- Fe-Ga-Zn compound Fe₃GaZn₂ (P6/mmm), on the lattice of Fe3GaSn2: HSE06 density of states within about 0.4 eV of the Fermi level 0.468 states/eV per atom, largest spin moment on one atom 3.034 μB
- sodium silver telluride NaAgTe (F4̄3m): PBEsol (remark: without LO-TO splitting) top optical phonon 189 cm⁻¹
- lead cadmium sulfide Pb₃CdS₄ (R3̄m): PBEsol elastic Debye temperature 218.2 K
- stannite Cu₂HgSiTe₄ (I4̄2m), +0.8% uniaxial strain along [100]: TASK calculated band gap 0.44 eV